Simulation summary

Task: estimate the HSE06-D3(BJ)//r2SCAN+rVV10 result for PCl3 adsorbed on amorphous Si2N2O slab bearing NH2 (1.7 nm⁻²), OH (3.4 nm⁻²) and NH (3.4 nm⁻²) (in-plane cell area 1.18 nm²) (remark: not checked against measurements; one patch of a glass that a learned potential made; the slab has a lower form).
Answer: molecular E_ads, negative for exothermic adsorption -0.64 eV